Calculated properties

1. Cd₃ZnTe₄ (I4̄2m): r2SCAN+rVV10 ρ 5.77 g cm⁻³, formation energy with respect to competing phases 4 meV/atom, E_coh 2.48 eV atom⁻¹
2. Co23B6 (Fm-3m): DFT (r2SCAN) ρ 8.45 g cm⁻³, formation energy with respect to competing phases 34 meV/atom, E_coh 5.11 eV atom⁻¹, density of states at the Fermi energy 0.78 per eV per atom
3. Sr2MnSnO6 (Fm-3m): r2SCAN+U ρ 6.10 g cm⁻³, formation energy with respect to competing phases 41 meV/atom
4. Li₅PS (P6₃/mmc): DFT (r2SCAN) ρ 1.53 g cm⁻³, formation energy with respect to competing phases 18 meV/atom, E_coh 3.12 eV atom⁻¹
5. La₂Zr₂O₇ (Fd3̄m): DFT (r2SCAN) ρ 6.01 g cm⁻³, formation energy with respect to competing phases -56 meV/atom, E_coh 7.35 eV atom⁻¹; vs lab value: density 6.0941 g/cm³ (pyrochlore, ceramic, theoretical density from XRD cell, X-ray lattice parameter)
6. SrGdNiO₄ (I4mm): DFT (r2SCAN) ρ 7.13 g cm⁻³, formation energy with respect to competing phases 12 meV/atom, E_coh 5.74 eV atom⁻¹, density of states at the Fermi energy 0.08 per eV per atom
7. TmCuMo₂O₈ (C2/c): DFT (r2SCAN) ρ 6.76 g cm⁻³, formation energy with respect to competing phases 3 meV/atom
8. rock-salt LaTe: DFT (r2SCAN) ρ 6.46 g cm⁻³, formation energy with respect to competing phases -106 meV/atom, density of states at the Fermi energy 0.69 per eV per atom; vs lab value: density 6.68 g/cm³ (cubic, theoretical density)